Computed values

r2SCAN gives a Zn atom (bonded to 4 O; 3.24 Å from the defect) at an O vacancy holding one H (charge +1; as H on metal; the missing O was bonded to 2 In and 2 Zn; nearest metals Zn at 2.0 Å, Zn at 2.0 Å, In at 2.1 Å, Zn at 3.2 Å and Ga at 3.3 Å) in amorphous InGaZnO4 (cooled at 270 K/ps) (remark: not checked against measurements; a learned potential made the glass; includes a lasting rearrangement of the glass; without the cell's charged background, about 0.2 eV higher per unit of positive charge; with the core hole its sign may differ) an initial-state Zn 1s binding-energy shift (relative to its element's mean in the defect-free film) of -0.05 eV and an initial-state Zn 1s binding-energy shift (relative to the same atom without the defect) of -0.03 eV.